formula, symmetry, case, method, remark, result
AlAsGaP, Pmm2, biaxially strained by -3% in the (001) plane, MS2, -, elastic strain energy 17.18 meV/atom; mean in-plane stress (negative in compression) -4.354 GPa
InBPSb, P3m1, "-3.6% uniaxial strain along [1-100], other dimensions held", PBEsol, -, "elastic strain energy 13.15 meV/atom; σ (uniaxial, tension positive) -5.417 GPa"
cesium iodate, R3m, biaxially strained by -2.4% in the (0001) plane, PBEsol, -, elastic strain energy 4.953 meV/atom; mean in-plane stress (negative in compression) -1.652 GPa
Cu6O8Zn, Fm-3m, "[111] axis strained by -1.5%, remaining dimensions unchanged", SevenNet-l3i5 (machine-learned potential), -, "elastic strain energy 1.590 meV/atom; σ (uniaxial, tension positive) -2.725 GPa"
La8As4Sb3P, I4/mmm, +4.5% uniaxial strain along [001], PET-OMat-S+D3(BJ) (machine-learned potential), -, "elastic strain energy 24.25 meV/atom; σ (uniaxial, tension positive) 5.273 GPa"
Hg2SO4, P2/c, "+2.4% biaxial strain in the (001) plane, other dimensions held", r²SCAN+D3(BJ), -, elastic strain energy 6.015 meV/atom; mean in-plane stress (negative in compression) 2.719 GPa
tantalum diarsenide, C2/m, "+0.75% shear, axes [010] and [001]", WC, -, elastic strain energy 0.326 meV/atom; tangential stress 0.794 GPa
AsBGaP, R3m, biaxially strained by +2.4% in the (0001) plane, LDA, -, elastic strain energy 13.48 meV/atom; mean in-plane stress (negative in compression) 5.263 GPa
BiGaSn, I4mm, biaxially strained by +1% in the (100) plane, HSE06, doubtful, elastic strain energy 1.372 meV/atom
rhombohedral bismuth ferrite, R3c, "+3.6% shear, axes [0001] and [11-20]", MACE-MPA-0+D3(BJ) (machine-learned potential), -, elastic strain energy 2.542 meV/atom; tangential stress 1.761 GPa
Ca2CoRuSn4, Amm2, biaxially strained by +1.5% in the (001) plane, PBEsol, -, elastic strain energy 5.118 meV/atom; mean in-plane stress (negative in compression) 2.522 GPa
In8AlGaAs10, Cm, +2% uniaxial strain along [010], PET-OMAD-S (machine-learned potential), -, "elastic strain energy 2.491 meV/atom; σ (uniaxial, tension positive) 1.423 GPa"
LaOSe2Te, P4/nmm, biaxially strained by +0.75% in the (001) plane, MACE-MPA-0 (machine-learned potential), -, elastic strain energy 1.178 meV/atom; mean in-plane stress (negative in compression) 1.035 GPa
As4Ga4HgSe, R3m, "ε_[1-100] = +3.6%, uniaxial", r²SCAN, -, "elastic strain energy 9.201 meV/atom; σ (uniaxial, tension positive) 3.479 GPa"
Al8AsGa2P4Sb5, C2, "(001) biaxial strain, ε_∥ = +2%, ε_⊥ = 0", CHGNet 0.3.0 (machine-learned potential), -, elastic strain energy 7.072 meV/atom; mean in-plane stress (negative in compression) 2.171 GPa
AuBa2N, Cmcm, biaxially strained by -2% in the (001) plane, r²SCAN, -, elastic strain energy 6.091 meV/atom; mean in-plane stress (negative in compression) -1.803 GPa
Co6CuTa, P4/mmm, "ε_[001] = +1%, uniaxial", EAM (force field), -, "elastic strain energy 0.397 meV/atom; σ (uniaxial, tension positive) 1.078 GPa"
Na3AuTe2, I4132, "+3.6% uniaxial strain along [111], other dimensions held", r²SCAN, -, "elastic strain energy 3.175 meV/atom; σ (uniaxial, tension positive) 1.005 GPa"
KNbO3, P4mm, "+2% biaxial strain in the (110) plane, other dimensions held", PET-OMAD-S+D3(BJ) (machine-learned potential), -, elastic strain energy 9.866 meV/atom; mean in-plane stress (negative in compression) 5.901 GPa
Br4C6O6Ru2, C2/m, "+1.2% shear, axes [100] and [010]", r²SCAN+D3(BJ), -, elastic strain energy 0.044 meV/atom; tangential stress 0.060 GPa
Zr2Co2Li, Immm, -3% uniaxial strain along [010], MS2, -, "elastic strain energy 6.195 meV/atom; σ (uniaxial, tension positive) -4.085 GPa"
B2DyFe3, P6/mmm, "+4.5% shear, axes [11-20] and [0001]", PET-OMat-S (machine-learned potential), -, elastic strain energy 8.530 meV/atom; tangential stress 5.371 GPa
Si, Ia-3, +3.6% uniaxial strain along [001], PBEsol, -, "elastic strain energy 11.32 meV/atom; σ (uniaxial, tension positive) 5.468 GPa"
CoInMn2, F-43m, biaxially strained by +1.2% in the (001) plane, PET-OMat-S (machine-learned potential), -, elastic strain energy 0.355 meV/atom; mean in-plane stress (negative in compression) 0.490 GPa